Calculated properties

We ran r2SCAN+rVV10 with HSE06 band edges on hexagonal MoS2(0001) deposited on cubic SrTiO3(100) and found that its valence band offset (film relative to the substrate) is 1.15 eV and its conduction band offset (film relative to the substrate) is -0.739 eV.
When cubic PbTe(110) deposited on cubic NbFeSb(110) is calculated with r2SCAN+rVV10 with HSE06 band edges, the valence band offset (film relative to the substrate) is -0.0886 eV and the conduction band offset (film relative to the substrate) is -0.959 eV.